Simulation summary

| Compound | Symmetry | Functional | Bulk modulus K [GPa] |
|---|---|---|---|
| MgZn3Se2STe | #8 | PET-MAD-S 1.6 (machine-learned potential) | 55 |
| AlIn3PAsSb2 | #8 | MACE-MPA-0 (machine-learned potential) | 52 |
| RbCdInF6 | #149 | SevenNet-l3i5 (machine-learned potential) | 27 |
| Hf2Zr2C | #164 | SevenNet-l3i5 (machine-learned potential) | 100 |